Simulation summary

formula & space group & system & method & remark & result & measured \\
\hline
Hg$_{3}$Cd$_{4}$SeTe$_{6}$ & Cm & - & LAK & - & harmonic mean of the directional hole effective masses 0.119 m₀ & - \\
MoSeTe & P6$_{3}$mc & at p = 4 GPa & rev-vdW-DF2 & - & harmonic mean of the directional hole effective masses 1.010 m₀ & - \\
thenardite (Na$_{2}$SO$_{4}$) & Fddd & +4.5% (001) biaxial strain, out-of-plane dimension fixed & GGA-PBEsol & doubtful & harmonic mean of the directional hole effective masses 7.477 m₀ & - \\
Zn$_{4}$GeSiO$_{8}$ & I-4 & +1.5% [001] uniaxial strain, lateral dimensions fixed & GGA-PBEsol & doubtful & harmonic mean of the directional hole effective masses 2.900 m₀ & - \\
MoW$_{3}$S$_{6}$Se$_{2}$ & Cm & - & rev-vdW-DF2 & - & harmonic mean of the directional hole effective masses 0.696 m₀ & - \\
ilmenite NaSbO$_{3}$ & R-3 & -0.5% equibiaxial strain in (0001) & GGA-PBEsol & doubtful & harmonic mean of the directional hole effective masses 4.311 m₀ & - \\
layered alpha-LiAlO$_{2}$ & - & - & PBE+D4 & - & harmonic mean of the directional hole effective masses 1.736 m₀ & - \\
h-BN & - & - & rev-vdW-DF2 & doubtful & harmonic mean of the directional hole effective masses 0.971 m₀ & - \\
SrLaGaO$_{4}$ & I4mm & +1.5% (110) biaxial strain, out-of-plane dimension fixed & vdW-DF-cx & doubtful & harmonic mean of the directional hole effective masses 2.529 m₀ & - \\
marcasite-type RuAs2 & Pnnm & -1.5% uniaxial strain along [010] & GGA-PBEsol & - & harmonic mean of the directional hole effective masses 0.192 m₀; strain energy E$_{s}$ 4.426 meV atom⁻¹; axial stress under uniaxial loading (tensile positive) -5.644 GPa & - \\
Ge$_{2}$CO$_{6}$ & C222 & keeping the Si$_{2}$CO$_{6}$ lattice & GGA-PBEsol & doubtful & harmonic mean of the directional hole effective masses 3.024 m₀ & - \\
rutile NiF2 & P42/mnm & +1.6% biaxial strain in the (001) plane & GGA-PBEsol & - & harmonic mean of the directional hole effective masses 6.029 m₀; largest single-site spin moment (m$_{max}$) 1.565 μB; strain energy E$_{s}$ 2.910 meV atom⁻¹; average in-plane normal stress (+ tensile, − compressive) 2.628 GPa & unstrained NiF2 (tetragonal, P42/mnm): ordered moment 2 μB (for Ni, 23 K) \\
ordered Ga$_{0.5}$Al$_{1.5}$O$_{3}$ & Cm & +1.6% [001] uniaxial strain, lateral dimensions fixed & GGA-PBEsol & - & harmonic mean of the directional hole effective masses 3.464 m₀; strain energy E$_{s}$ 2.615 meV atom⁻¹; axial stress under uniaxial loading (tensile positive) 5.779 GPa & - \\
CdTiO$_{3}$ & Imma & keeping the ZnTiO$_{3}$ lattice & GGA-PBEsol & - & harmonic mean of the directional hole effective masses 1.575 m₀ & - \\
Zr$_{3}$SiO$_{8}$ & P-43m & +3.6% [110] uniaxial strain, lateral dimensions fixed & GGA-PBEsol & doubtful & harmonic mean of the directional hole effective masses 2.743 m₀ & - \\
La$_{2}$GaAlO$_{6}$ & P4/mmm & - & GGA-PBE & doubtful & harmonic mean of the directional hole effective masses 0.872 m₀ & - \\